Calculated properties

Task: estimate the r²SCAN with HSE06 band edges result for a Sn-on-Ge antisite defect in tetragonal Be2SnGeP4 [#82] (at the allowed chemical potentials that minimize its formation energy).
Answer: defect formation enthalpy with the Fermi energy at midgap 0.02 eV

Q: What does DFT-r2SCAN give for Mg and Zn on each other's sites in MgZnO2 [Pmc21] (charge: 0)?
A: The total energy change on exchanging the positions of two nearby atoms is 0.02 eV.

Task: estimate the r²SCAN with HSE06 band edges result for an As-on-Se substitution in monoclinic YCuSe2 [#10] (2n site at (0.26, 0.5, 0.17), growth conditions most favorable to the defect) (remark: further charges may be stable).
Answer: energy of formation for net charge -1 with the electron chemical potential at the VBM 2.00 eV

Task: estimate the r²SCAN+rVV10 result for the (103) surface plane of cadmium tin phosphide chalcopyrite (terminated by a half-occupied layer of P over Sn, P and Cd, from the bulk band edges).
Answer: ionisation energy 5.08 eV

Task: estimate the DFT-r2SCAN result for the (11-1) surface plane of monoclinic AgSnO(AsO4) [#15] (terminated by Ag over O, from the bulk band edges).
Answer: E_vac − E_CBM 5.55 eV

Q: What does DFT-r2SCAN give for the (001) surface plane of orthorhombic Ca2Rh5B4 [#69] (terminated by 2 Rh over Ca and, on the other side, terminated by Ca over 2 B)?
A: The γ_avg is 2.38 J/m² and the azimuthally averaged mean surface stress (tensile > 0) is 1.1 N/m.

Q: What does DFT-HSE06 give for a Ge-on-La substitution paired with a F-on-O substitution in hexagonal lanthanum oxide [#164]?
A: The total magnetic moment in charge state +2 is 0 Bohr magnetons, the total magnetic moment in charge state 0 is 0 Bohr magnetons and the total magnetic moment in charge state -4 is 0 Bohr magnetons.

Task: estimate the DFT-r2SCAN result for the (110) surface plane of L12 scandium trialuminide [#221] (terminated by ScAl over 2 Al).
Answer: workfunction 3.64 eV

Task: estimate the DD-RSH-CAM result for Se on P's site in CdSbP [C2].
Answer: donor level (+1/0) above Ev 0.65 eV and donor level (+1/0) below Ec 0.00 eV

Task: estimate the DFT-HSE06 result for As migration by the interstitial mechanism in TiO2 (anatase, charge +5) (remark: this method missed its lab check).
Answer: energy barrier for migration in three dimensions 1.88 eV

Task: estimate the r²SCAN+rVV10 result for the (010) surface of SrRhPdBi2 [P21/m] (ending in SrRhPdBi2 over SrRhPdBi2).
Answer: displacement of surface strontium atoms away from the middle of the slab -0.19 angstrom, displacement of surface rhodium atoms away from the middle of the slab -0.40 angstrom, displacement of surface palladium atoms away from the middle of the slab -0.18 angstrom and displacement of surface bismuth atoms away from the middle of the slab 0.24 angstrom

Q: What does r²SCAN+rVV10 with HSE06 band edges give for a Cr-on-Zn substitution in rhombohedral ordered Cd0.5Zn0.5Te [#160] (at the allowed chemical potentials that minimize its formation energy) (remark: further charges may be stable)?
A: The energy of formation for net charge +2 with the electron chemical potential at the VBM is 1.08 eV, the energy of formation for net charge +1 with the electron chemical potential at the VBM is 0.47 eV, the energy of formation for net charge 0 with the electron chemical potential at the VBM is 0.71 eV and the energy of formation for net charge -1 with the electron chemical potential at the VBM is 1.89 eV.

Q: What does DFT-r2SCAN give for the (012) surface plane of monoclinic Y4PdPt3 [#6] (terminated by PdPt over 2 Y)?
A: The workfunction is 3.38 eV.

Task: estimate the r²SCAN+U result for the (111) surface plane of cubic cesium hexafluorocobaltate(IV) [#225] (terminated by Cs over 3 F).
Answer: magnetic moment within the atomic spheres of the uppermost Co atoms 0.91 Bohr magnetons

Q: What does r²SCAN on a learned potential's paths give for Zn migration by the interstitial mechanism in chalcopyrite ZnGeP2 [I-42d] (charge: 2, path: the easiest that leads in all three directions)?
A: The migration barrier Em for 3D percolation is 0.64 eV.

Task: estimate the DFT-r2SCAN result for the (100) surface plane of tetragonal Y5Cu3 [#123] (terminated by a half-occupied layer of Y2Cu2 over Y3Cu).
Answer: displacement of surface yttrium atoms away from the middle of the slab -0.33 angstrom and displacement of surface copper atoms away from the middle of the slab -0.32 angstrom